Computed values

Formula & Symmetry & Method & Remark & Average distance from the P site to the atoms in its nearest-neighbour shell [Å] \\
\hline
monoclinic PSr & C2/m, monoclinic & DFT-r2SCAN & - & 2.872 \\
GaAlBP3 & Cm & DFT-HSE06 & - & 2.147 \\
monoclinic F$_6$HgP$_6$Zn$_2$ & C2/m, monoclinic & r2SCAN+rVV10 & - & 2.252 \\
Zr3PdNi3P4 & Pm & DFT-r2SCAN & - & 2.527 \\
P3Te2S2 & C2/m & DFT-PBEsol & doubtful: a label or description may not fit the structure that was computed & 2.580 \\